DFT results

Within r²SCAN, an O atom (bonded to 2 In, 1 Ga and 1 Zn; 3.54 Å from the defect) at an O vacancy holding one H (charge -1; as H on metal; the missing O was bonded to 2 In and 1 Zn; nearest metals In at 2.0 Å, In at 2.1 Å, Zn at 2.4 Å, Ga at 2.8 Å and Ga at 2.9 Å) in non-crystalline InGaZnO₄ (remark: such values missed their lab check; a learned potential made the glass; metals trap two of the electrons, and in HSE06 such forms are almost never as stable as charge +1) is found to have a ¹⁷O C_Q of -2.93 MHz and an electric field gradient asymmetry parameter of 0.33.